DFT results

NbNaS2 (space group P63/mmc, no. 194), -1.5% biaxial strain in the (11-20) plane
functional: GGA-PBEsol
unit-cell parameter a: 3.344 Å
lattice parameter c: 13.97 Å
density: 4.367 g/cm³
mean NN distance: 2.539 Å
minimum first-shell distance around Nb: 2.467 Å
first-shell Nb bond distance (max.): 2.483 Å
experiment: unstrained NbNaS2 (P63/mmc): a = 3.336, c = 14.52 Å

BaPbTi2O6 (space group Imm2), -1.5% biaxial strain in the (001) plane
functional: GGA-PBE
unit-cell parameter a: 5.666 Å
lattice constant b: 7.750 Å
lattice parameter c: 5.924 Å
density: 6.846 g/cm³
mean NN distance: 2.015 Å
minimum first-shell distance around Ti: 1.835 Å

GeSi4C (space group Imm2, no. 44)
functional: GGA-PBEsol
unit-cell parameter a: 3.587 Å
lattice constant b: 3.593 Å
lattice parameter c: 15.51 Å
density: 3.274 g/cm³
mean NN distance: 2.169 Å

rutile GeO2 (space group P42/mnm), at 4.5 GPa
functional: GGA-PBE
unit-cell parameter a: 4.449 Å
lattice parameter c: 2.902 Å
density: 6.051 g/cm³
mean NN distance: 1.896 Å
⟨d⟩ from the Ge site to its 6 NNs: 1.906 Å
experiment: GeO2 (argutite (tetragonal), P42/mnm) at ambient pressure: a = 4.395, c = 2.852 Å; GeO2 (tetragonal, P42/mnm) at ambient pressure: density 6.24 g/cm³

ZrI4 (space group P2/c), at 6 GPa
functional: r2SCAN+D3(BJ)
unit-cell parameter a: 6.704 Å
lattice constant b: 7.746 Å
lattice parameter c: 6.669 Å
density: 6.077 g/cm³
mean NN distance: 2.737 Å
average distance from the I site to its first coordination shell: 2.813 Å
experiment: ZrI4 (α, orthorhombic) at ambient pressure: density 4.85 g/cm³

ReW3 (space group Immm, no. 71), +1.6% uniaxial strain along [010]
functional: r2SCAN meta-GGA
unit-cell parameter a: 3.136 Å
lattice constant b: 4.532 Å
lattice parameter c: 8.885 Å
density: 19.40 g/cm³
mean NN distance: 2.712 Å
minimum first-shell distance around W: 2.705 Å

AlGa5As6 (space group P3m1, no. 156), -2.4% biaxial strain in the (0001) plane
functional: GGA-PBEsol
unit-cell parameter a: 3.911 Å
lattice parameter c: 19.83 Å
density: 5.216 g/cm³
mean NN distance: 2.416 Å
minimum first-shell distance around As: 2.415 Å
first-shell As bond distance (max.): 2.455 Å

Ba3HfTi2O9 (space group Pmm2)
functional: r2SCAN meta-GGA
unit-cell parameter a: 4.061 Å
lattice constant b: 12.07 Å
lattice parameter c: 4.132 Å
density: 6.806 g/cm³
mean NN distance: 2.124 Å
minimum first-shell distance around Hf: 2.030 Å

Fe2CuSb2O8 (space group P-1, no. 2)
functional: PBE+U
unit-cell parameter a: 5.371 Å
lattice constant b: 5.439 Å
lattice parameter c: 6.326 Å

Zr2Fe3Ga (space group P63/mmc)
functional: GGA-PBE
unit-cell parameter a: 5.018 Å
lattice parameter c: 8.190 Å

HfZrN2 (space group P-6m2), +1.6% biaxial strain in the (0001) plane
functional: DFT-LDA
unit-cell parameter a: 3.172 Å
lattice parameter c: 5.341 Å
density: 10.62 g/cm³
mean NN distance: 2.261 Å
minimum first-shell distance around Zr: 2.278 Å
first-shell Zr bond distance (max.): 2.278 Å

Al2O3 (space group R3m, no. 160), +0.75% biaxial strain in the (0001) plane
functional: r2SCAN meta-GGA
unit-cell parameter a: 3.025 Å
lattice parameter c: 17.28 Å
density: 3.709 g/cm³
mean NN distance: 1.869 Å
minimum first-shell distance around Al: 1.747 Å
first-shell Al bond distance (max.): 1.994 Å
experiment: unstrained Al2O3 (α (corundum), R-3c): density 3.96 g/cm³ (ceramic, 99.9% pure)

Zr3HfO8 (space group R-3m, no. 166), at 7.5 GPa
functional: GGA-PBE
unit-cell parameter a: 3.576 Å
lattice parameter c: 35.05 Å
density: 7.444 g/cm³
mean NN distance: 2.186 Å

B3N2P (space group Cm, no. 8), +1.2% uniaxial strain along [010]
functional: GGA-PBEsol
unit-cell parameter a: 10.17 Å
lattice constant b: 2.795 Å
lattice parameter c: 6.754 Å
density: 3.294 g/cm³
mean NN distance: 1.638 Å
minimum first-shell distance around B: 1.541 Å

Ba2GdSbO6 (space group Fm-3m)
functional: PBE+U
unit-cell parameter a: 8.570 Å
experiment: a = 8.488 Å

In2S3 (space group R-3m, no. 166), +1.5% biaxial strain in the (0001) plane
functional: PBE+D3(BJ)
unit-cell parameter a: 3.867 Å
lattice parameter c: 26.01 Å
density: 4.820 g/cm³
mean NN distance: 2.598 Å
minimum first-shell distance around In: 2.536 Å
first-shell In bond distance (max.): 2.846 Å
experiment: unstrained In2S3 (β, I41/amd): density 4.63 g/cm³ (300 K)